- SrCaTeSe (space group R3m), Li on Ca's site: r2SCAN+rVV10 with HSE06 band edges (remark: further charges may be stable) zero-phonon energy for electron capture at a centre of charge 0 2.10 eV
- TaSmNaKO$_{5}$ (space group P4/nmm), O vacancy, 8j site at (0.02, 0.02, 0.67): r2SCAN with HSE06 band edges (remark: further charges may be stable) ZPL position for hole capture by a center of charge +1 3.78 eV, reorganization energy for hole capture by the q = +1 defect 1.94 eV, average phonon energy ⟨ħω⟩ for hole trapping at a defect of charge +1 41 meV, lower-bound Huang-Rhys factor for capture of a hole by the defect with charge +1 47.0, classical hole capture barrier (q = +1) 0.44 eV, PL band maximum ħω_max for radiative capture of a VBM hole in charge state +1 1.84 eV
- wurtzite aluminium nitride, interstitial Cr: DD-RSH-CAM zero-phonon energy for electron capture at a centre of charge +3 3.78 eV, lattice relaxation energy for electron capture by the +3 charge state 0.96 eV, average phonon energy ⟨ħω⟩ for electron trapping at a defect of charge +3 76 meV, classical activation energy for non-radiative electron capture by a centre of charge +3 2.07 eV, PL peak position for radiative electron capture by the +3 charge state 2.82 eV, full width at half maximum of the emission band at 300 K for electron capture at charge +3 0.67 eV
- Sr$_{2}$MgMoO$_{6}$ (strontium magnesium molybdenum oxide) (space group I4/m), O vacancy, 8h site at (0.22, 0.29, 0): r2SCAN with HSE06 band edges (remark: further charges may be stable) ZPL position for hole capture by a center of charge +1 2.56 eV, reorganization energy for hole capture by the q = +1 defect 0.82 eV, average phonon energy ⟨ħω⟩ for hole trapping at a defect of charge +1 78 meV, lower-bound Huang-Rhys factor for capture of a hole by the defect with charge +1 10.5, classical hole capture barrier (q = +1) 0.92 eV, PL band maximum ħω_max for radiative capture of a VBM hole in charge state +1 1.74 eV
- CaHfS3 (space group Pnma), Ca on Hf's site: r2SCAN with HSE06 band edges (remark: further charges may be stable) zero-phonon energy for electron capture at a centre of charge -1 1.96 eV, lattice relaxation energy for electron capture by the -1 charge state 0.69 eV, average phonon energy ⟨ħω⟩ for electron trapping at a defect of charge -1 28 meV, Huang–Rhys factor S (lower bound, electron capture, q = -1) 25.1, classical activation energy for non-radiative electron capture by a centre of charge -1 0.58 eV, PL peak position for radiative electron capture by the -1 charge state 1.27 eV
- CaMg3(CO3)4 (space group R32), La on Ca's site: r2SCAN with HSE06 band edges (remark: further charges may be stable) ZPL position for hole capture by a center of charge -1 5.42 eV, reorganization energy for hole capture by the q = -1 defect 1.75 eV, average phonon energy ⟨ħω⟩ for hole trapping at a defect of charge -1 102 meV, lower-bound Huang-Rhys factor for capture of a hole by the defect with charge -1 17.2, classical hole capture barrier (q = -1) 1.91 eV, PL band maximum ħω_max for radiative capture of a VBM hole in charge state -1 3.66 eV
- ZnNaP (space group P4/nmm), interstitial H: r2SCAN with HSE06 band edges zero-phonon energy for electron capture at a centre of charge 0 1.17 eV, lattice relaxation energy for electron capture by the 0 charge state 1.29 eV
- W3MoS8 (space group P-6m2), S vacancy, site 2h at 1/3 2/3 0.44: r2SCAN+rVV10 with HSE06 band edges ZPL position for hole capture by a center of charge -1 0.82 eV, reorganization energy for hole capture by the q = -1 defect 0.06 eV, PL band maximum ħω_max for radiative capture of a VBM hole in charge state -1 0.76 eV, emission linewidth at 300 K for hole capture by the -1 charge state 0.13 eV